At the r²SCAN level, Zn3Ga8 [Pm-3m] shows a mean Bader charge (Zn) of -0.12 e and a mean Bader charge (Ga) of 0.05 e.

At the r²SCAN level, VW2Ir3 intermetallic [#47] shows a unscreened plasma energy of free electrons of 6.60 eV, a least unscreened plasma energy over polarisations of 6.31 eV, a sunlight absorbed by an opaque piece of 38 %, a daylight through a 10 nm film of 13 %, a width of hyperbolic range of 0.00 eV and a mean interband ε2 from 800 to 2500 nm of 23.

According to r²SCAN, LuV2Al20 intermetallic [#227] has a permittivity at 633 nm (ε1) of -13 and a permittivity at 633 nm (ε2) of 31.

At the r2SCAN+rVV10 level, AgGeTe2 [#31] shows a mean interband ε2 from 800 to 2500 nm of 12.